DFT results

Crystal, Case, Functional, Remark, Result
gaseous BHMe, name: hydrido(methyl)boron, r2SCAN-D4//ωB97X-D3(BJ), not checked against measurements, vertical ionization energy 8.17 eV; adiabatic electron affinity E_ea -0.18 eV; vertical detachment energy (VDE) of the anion 0.08 eV
gaseous VO(NH2)2, name: diamidooxovanadium, CCSD(T)//ωB97X-D3(BJ), not checked against measurements; a large triples correction, vertical ionization energy 7.86 eV; adiabatic IE 7.63 eV
gaseous Te(SH), name: (sulfanyl)tellurium, r2SCAN-D4//ωB97X-D3(BJ), not checked against measurements, vertical ionization energy 8.48 eV; vertical EA 1.77 eV; adiabatic electron affinity E_ea 1.91 eV; vertical detachment energy (VDE) of the anion 1.92 eV
gaseous NH2I, name: iodoamine, B2GP-PLYP-D3(BJ)//ωB97X-D3(BJ), -, vertical ionization energy 9.24 eV